1. Si₆Sn₃GeC₂ [#143], V_Si× center (site 2 of 2), relative to the pure elements, supercell of 36 atoms: r2SCAN ΔEf 3.20 eV
2. MgScB4 [Pmmm], neutral B vacancy (site 1 of 2), 24-atom cell, from the pure elements: PBEsol ΔEf 3.31 eV
3. NbMn₃Li₂O₈ [#12], V_O× center (next to 1 Li and 3 Mn), relative to the pure elements, supercell of 28 atoms: PBE ΔEf 3.08 eV
4. Nb₂LiNaO₆ [#146], Na_Nb× center (site 2 of 2), relative to the pure elements, supercell of 40 atoms: PET-OMat-S (machine-learned potential) ΔEf 11.47 eV
5. Sn₂MgSSe₂ [#164], V_S× center, relative to the pure elements, supercell of 24 atoms: SevenNet-0 (machine-learned potential) ΔEf 1.31 eV
6. TiMg₂SiO₆ [#146], Mg_Ti× center, relative to the pure elements, supercell of 40 atoms: RPBE (remark: doubtful: it includes the strain energy of another functional's geometry) ΔEf 6.40 eV
7. cubic Y2O3 [Ia-3], neutral O vacancy, 40-atom cell, O-rich: PBE ΔEf 6.50 eV
8. Pd₅PtGeSi₂ [#1], Ge_Pd× center (site 5 of 5), relative to the pure elements, supercell of 27 atoms: r²SCAN+rVV10 (remark: doubtful: it includes the strain energy of another functional's geometry) ΔEf 2.25 eV
9. SnMg₂SiN₄ [#40], Si_Sn× center, relative to the pure elements, supercell of 32 atoms: PBEsol ΔEf -2.49 eV
10. Zn₄HgCd₃Se₈ [#160], V_Zn× center (site 2 of 2), relative to the pure elements, supercell of 32 atoms: PBE ΔEf 3.05 eV
11. Fe₂CuSr₃O₆ [#123], V_O× center (next to 2 Fe), relative to the pure elements, supercell of 48 atoms: PBEsol ΔEf 4.47 eV
12. cubic Laves phase Al₂Sc, V_Al× center, Sc-rich environment, 24 atoms per supercell: revTPSS (remark: doubtful: it includes the strain energy of another functional's geometry) ΔEf 1.35 eV
13. AgSrAs [#194], Hᵢ× center, relative to the pure elements, supercell of 24 atoms: r²SCAN+rVV10 (remark: doubtful: it includes the strain energy of another functional's geometry) ΔEf 0.76 eV
14. Al₃P₂As [#156], V_Al× center (next to 4 P), relative to the pure elements, supercell of 24 atoms: SevenNet-0 (machine-learned potential) ΔEf 3.38 eV
15. AlGaIn₂N₄ [#82], Ga_In× center (site 1 of 2), relative to the pure elements, supercell of 32 atoms: PBEsol ΔEf -0.88 eV
16. Zr₄CuLiS₈ [#119], V_S× center (next to 1 Cu and 3 Zr), relative to the pure elements, supercell of 28 atoms: PBE ΔEf 3.88 eV
17. Al₃Ga₃NAs₅ [#25], V_Ga× center (site 1 of 3), relative to the pure elements, supercell of 24 atoms: SevenNet-l3i5 (machine-learned potential) ΔEf 2.11 eV
18. graphite (C) [#194], Oᵢ× center, relative to the pure elements, supercell of 36 atoms: MACE-MPA-0 (machine-learned potential) (remark: doubtful: it includes the strain energy of another functional's geometry) ΔEf 2.20 eV
19. Ge7Si3 [Cm], neutral Li interstitial, 30-atom cell, Ge-rich: PBE (remark: doubtful: it includes the strain energy of another functional's geometry) ΔEf 0.40 eV
20. Ge₅Si₉ [#1], V_Si× center (site 6 of 9), Ge-rich environment, 28 atoms per supercell: PBEsol (remark: doubtful: it includes the strain energy of another functional's geometry) ΔEf 3.04 eV
21. Ag2S [Cmcm], neutral Ag-on-S antisite, under -1% of biaxial strain in the (001) plane, 24-atom cell, S-rich: PBE+D3(BJ) (remark: doubtful: it includes the strain energy of another functional's geometry) ΔEf 1.45 eV
22. Sc2InAlO6 [R3], neutral Sc vacancy (site 2 of 2), 40-atom cell, from the pure elements: BLYP (remark: doubtful: it includes the strain energy of another functional's geometry) ΔEf 12.77 eV
23. anduoite (RuAs₂), Asᵢ× center, Ru-rich environment, 24 atoms per supercell: SCAN (remark: doubtful: it includes the strain energy of another functional's geometry) ΔEf 5.90 eV
24. ordered In₀.₅Ga₀.₅N [#156], In_Ga× center, relative to the pure elements, supercell of 36 atoms: PBE (remark: doubtful: it includes the strain energy of another functional's geometry) ΔEf 1.17 eV